Computed values

crystal	theory	remark	0 K thermochemical limit for the reaction [eV]
gas-phase dissociative electron attachment e⁻ + ScCl2(NHMe) → ScCl2⁻ + NHMe	B2GP-PLYP-D3(BJ)//ωB97X-D3(BJ)	not checked against measurements	2.67
ion-pair production in the gas phase (e + SiH2(AsH3) → AsH3⁺ + SiH2⁻ + e)	B2GP-PLYP-D3(BJ)//ωB97X-D3(BJ)	not checked against measurements	9.44